Computed values

the aqueous oxidation of the Si-H bond of SiH2(CH3)-H (a cluster model of hydrogen-rich SiC or SiCO) by peracetic acid, 3 further explicit waters, etchant at 1 mol/L, multistep oxidation / r2SCAN-D4/SMD//B3LYP-D4 (remark: this method missed its lab check; the change with temperature is unreliable) / base-10 logarithm of the per-bond Eyring rate in s⁻¹ at 80 °C and an etchant concentration of 1 mol L⁻¹ -5.9
vapor-phase conversion of Mo(CH2CHCH2)4 and SiH3N(CH3)2 into Mo(CH2CHCH2)3(N(CH3)2) and SiH3CH2CHCH2 via exchange of ligands / PW6B95-D3(BJ)//ωB97X-D3(BJ) (remark: not checked against measurements; part of the path wasn't followed, so the barrier may be higher) / enthalpic barrier at 298 K from infinitely separated reactants along the singlet reaction path 188.1 kJ/mol
alpha-Al2O3 (R-3c), interstitial Pt, in the lowest form on its migration path / r²SCAN (remark: a rival form or path lies close; the supercell may bias an open shell's anisotropy; not checked against measurements) / lowest eigenvalue of the elastic dipole tensor in charge state +2, with the Fermi level at the VBM (positive for lattice expansion) 22.3 eV / intermediate principal value of the elastic dipole tensor (positive = expansive) for charge state +2, Fermi level at the VBM 27.4 eV / most positive principal value of the elastic dipole tensor for charge state +2, Fermi level pinned at the VBM (positive for an expansive defect) 58.9 eV
MgO, complex formed by Mg-site B and interstitial H (B_Mg–H_i), charge +1, spin 1/2, about Cs symmetry, nucleus: O with 5 Mg at 1.99 to 2.07 Å, 2.79 Å from the atom with the most spin, mean of 2 alike / DD-PBE0 on HSE06 geometries (remark: this charge is never the stable one) / ¹⁷O isotropic hyperfine coupling constant -19.7 MHz / ¹⁷O anisotropic hfi parameter (A∥ − a)/2 -4.25 MHz / e²qQ/h for ¹⁷O 1.22 MHz / spin-up minus spin-down electron count in the atom's Voronoi cell 0.025 electrons
reaction Rh(EtCp)(chd)* + O* → Rh(cyclo[C(CHCH3)CHCHCHCH])(chd)* + OH* on Rh(111), chd: 1,3-cyclohexadiene / harmonic transition-state theory on r2SCAN+rVV10//rev-vdW-DF2 (remark: the same calculation in rev-vdW-DF2 missed its lab check on barriers; an adsorbate's ring lies on the surface, and has nearly left its metal; the slab's lower magnetic state isn't used) / log10 of the reverse reaction rate per site in s⁻¹ at unit coverages and 300 °C -13.5
hydroxylated wurtzite ZnO(0001), with 5.6 bridging OH per nm², reaction OH* + NH3 → NH2* + H2O (surface group's replacement), 1.08 nm² cell / rev-vdW-DF2//r2SCAN+rVV10 (remark: not checked against measurements; the polar slab has an unscreened field) / adsorption energy of the reactant before it reacts (negative values mean binding) -1.06 eV
1L AlGaSe3 (α-In2Se3 prototype, bottom→top Se-Al-Se-Ga-Se), relaxed from a polar starting structure with the fourfold-coordinated metal at the bottom and the sixfold-coordinated one on top / r²SCAN (remark: not checked against measurements; another form is lower than the polar one) / VBM relative to the vacuum level above -6.387 eV / CBM energy referenced to the top-surface vacuum level -4.932 eV
Hf(NH)I4* → HfI4* + NH* on Hf/N-terminated HfN(100) / harmonic transition-state theory on optB88-vdW//rev-vdW-DF2 (remark: the same calculation in rev-vdW-DF2 missed its lab check on barriers; the saddle has no imaginary mode on a rigid slab) / log10 of the rate constant of the forward reaction in s⁻¹ at 200 °C -8.6 / log10 of the rate constant of the forward reaction in s⁻¹ at 300 °C -4.9 / log10 of the rate constant of the forward reaction in s⁻¹ at 400 °C -2.4 / log10 of the reverse reaction rate per site in s⁻¹ at unit coverages and 300 °C 1.7
amorphous In-Zn oxide (In:Zn = 1:2), O atom (bonded to 2 In and 1 Zn; to 2 In and 2 Zn without the defect; 1.82 Å from the defect) at interstitial H (charge +1; as a hydroxyl; nearest metals Zn at 2.3 Å, In at 2.5 Å, In at 2.6 Å, In at 2.8 Å and In at 2.9 Å) / r²SCAN (remark: not checked against measurements; a learned potential made the glass; without the cell's charged background, about 0.2 eV higher per unit of positive charge; with the core hole its sign may differ) / ΔEB(O 1s, initial state) with respect to the pristine-film O average -0.23 eV / initial-state chemical shift of the O 1s XPS binding energy from the same atom's defect-free value -0.02 eV
Co (#194), brittle cleavage on a (0001) plane containing an interstitial fluorine layer, F coverage 4.78 atoms nm⁻² or 1 per 4 primitive 1×1 cells, no net cell charge, cleavage through a 1.98 Å interlayer gap / GGA-PBEsol / largest local moment μ_max for a cleavage gap opened by 0.25 Å without relaxation 1.77 Bohr magnetons / largest local moment μ_max for a cleavage gap opened by 0.45 Å without relaxation 1.78 Bohr magnetons / largest local moment μ_max for a cleavage gap opened by 0.51 Å without relaxation 1.78 Bohr magnetons / largest local moment μ_max for a cleavage gap opened by 0.65 Å without relaxation 1.78 Bohr magnetons / largest local moment μ_max for a cleavage gap opened by 0.9 Å without relaxation 1.80 Bohr magnetons / largest local moment μ_max for a cleavage gap opened by 1.4 Å without relaxation 1.81 Bohr magnetons
initially bare cubic TaN(100), then modified (added O: 7.8 per nm²), recoil ejection of O from the surface, kick along the outward normal to the O atom, which has 2 O-Ta bonds to the surface and is outermost, 0.77 nm² cell at 0 K / r²SCAN (remark: not checked against measurements; r2SCAN probably overstates the slab's magnetism) / unrelaxed removal energy of neutral O (all atoms fixed) 9.46 eV
amorphous phase of In-Ga-Zn-O with 1:3:6 cation stoichiometry, Zn atom (bonded to 4 O; 3.45 Å from the defect) at an O vacancy holding one H (charge -1; as H on metal; the missing O was bonded to 2 Ga and 1 Zn; nearest metals Ga at 1.7 Å, Zn at 1.9 Å, Ga at 2.5 Å, Zn at 3.2 Å and Ga at 3.3 Å) / r²SCAN (remark: such values missed their lab check; a learned potential made the glass; it may ionize in a larger cell; metals trap two of the electrons, and in HSE06 such forms are almost never as stable as charge +1) / electric quadrupole interaction constant C_Q(⁶⁷Zn) 13.1 MHz / quadrupolar asymmetry parameter ηQ 0.29
m-HfO2(001), aminated, with bridging NH2 and bridging OH densities of 3.8 and 3.8 per nm² respectively, band of the antisymmetric N-H stretch of NH2 bonded to two Hf (one mode per cell) at the reacting site before the step N-H* + SiMe3(NMe2) → N-SiMe3* + HNMe2, in-plane cell area of 1.1 nm² / rev-vdW-DF2 (remark: not checked against measurements) / infrared intensity per cell for polarization perpendicular to the surface 1.2 km/mol
reaction Mo(PhEt)2* + O* → Mo(PhEt)* + cyclo[C(CH2CH3)(O)CHCHCHCHCH]* on Mo(110) precovered with 9.1 O per nm², 1.75 nm² cell, PhEt: ethylbenzene / optB88-vdW//rev-vdW-DF2 (remark: the same calculation in rev-vdW-DF2 missed its lab check on clean surfaces' barriers; includes a transfer of charge that depends on the cell, and is probably overstated; the path may rise further; only an estimate, as no saddle converged) / E_act vs. separately adsorbed reactants 1.89 eV
a single Sn adatom on 4H-SiC(0001), with one H on each top Si atom / HSE06//r2SCAN+rVV10 (remark: the same calculation in r2SCAN+rVV10 missed its lab check on barriers) / adatom migration barrier for hopping in the most favourable direction 0.124 eV
Zn4SeS3 (#215), S-site N (N_S), alloy with ordered site occupancies / DD-RSH-CAM (remark: not converged with the cell's size; this method missed its lab check on levels) / full width at half maximum of the emission band at 300 K for electron capture at charge 0 0.45 eV
bare (110) surface of rutile GeO2, reaction Ge(hfac)2* + Hhfac(g) → Ge(hfac)3* + H* (on O) at a top Ge atom (originally bonded to 5 O), surface area of 1.43 nm² per cell / r2SCAN+rVV10 (remark: not checked against measurements; a state may be metastable; crowded by its periodic images; sensitive to the slab's thickness) / reaction energy of the ligand's uptake -1.14 eV
amorphous sp²-bonded BN, reaction B-N + HCl → B-Cl + H-N of one molecule with one B-N bond, at one 1.46 Å bond picked as typical, with the attacked B bonded to 3 N, and the leaving N to 3 B at angles of 121° and 129° to the bond, in the product / r2SCAN+rVV10 (remark: the glass is a bond-switching model; the molecule splits at another bond first) / interatomic distance from the attacked B center to the leaving-group N 2.34 Å / d(B–Cl) between the attacked atom and the Cl from the molecule 1.78 Å / r(Cl_mol···H_transferred) 2.43 Å / leaving N–transferred H separation 1.01 Å
α-BeO, interstitial B (B_i), charge state +3, free-carrier scattering neglected, directionally averaged / r2SCAN + T-matrix and Boltzmann transport (remark: this method missed its lab check on dopants that give free carriers; the defect's scattering is probably a little low) / n_defect for a 10% reduction in κL at 300 K 5e+18 cm^-3 / n_defect for a 50% reduction in κL at 300 K 6e+19 cm^-3
NO adsorbate on the Al/Ru-terminated RuAl(110) facet / RPBE//rev-vdW-DF2 (remark: the same calculation in rev-vdW-DF2 missed its lab check) / adsorbate binding energy (negative = attractive) -2.42 eV / formation energy (gas-phase references: NH3, H2O, H2) 1.68 eV
monolayer MoTe2 with an adsorbed Pt_3 cluster, most favorable stacked or standing-up configuration / r2SCAN+rVV10 / minimum intra-cluster Pt-Pt bond length 2.50 Å / shortest interatomic distance to Te in the surface 2.50 Å / cluster charge by Bader (QTAIM) partitioning -1.00 e / sum of the Hirshfeld spin moments of the cluster atoms 0.0 Bohr magnetons / cluster–support adhesion energy, E_adh (gas-phase cluster fixed in the adsorbed geometry as reference, positive for binding) 5.30 eV
planar-constrained hexagonal h-AlN with 12.5% of the cations replaced by Ga and 12.5% by Y, stress-free, Al36Ga6Y6N48 SQS supercell, one configuration / GGA-PBEsol (remark: not checked against measurements) / a 3.397 Å / lattice constant c 4.322 Å
amorphous phase of In-Ga-Zn-O with 1:2:1 cation stoichiometry, O atom (neighbours Ga at 1.82 Å (which has 4 O), Ga at 1.86 Å (4 O), In at 2.18 Å (5 O)), defect-free quenched configuration #5, spectral broadening 1 eV, measured ZnO peak used as the energy calibration standard / r2SCAN with a full core hole (remark: such values missed their lab check; a learned potential made the glass) / X-ray absorption onset E_onset at the O K edge (0.25 Mb criterion) 532.79 eV / O K-edge absorption centroid position in the 528–548 eV window 538.57 eV / X-ray absorption peak energy Ep (O K edge, 1st of 2 peaks) 534.5 eV / photon energy of O K-edge absorption peak 2 of 2 541.6 eV
α-cristobalite SiO2(101) with 4.9 single silanols per nm², band of the bend of OH bonded to Si (mixed with the Si-O stretch of OH bonded to Si; motion of the slab's own bonds; the higher in wavenumber of 2 such; 2 modes per cell) at the reacting site before the step O-SiMe3* + HfCl4 → O-HfCl3* + SiMe3Cl (earlier: SiMe3(NMe2) binds at O-H and loses NMe2 as HNMe2), 1.6 nm² cell / GGA-PBEsol (remark: not checked against measurements; rough, from few k-points) / per-cell infrared absorption intensity summed over x and y in the surface plane 230 km/mol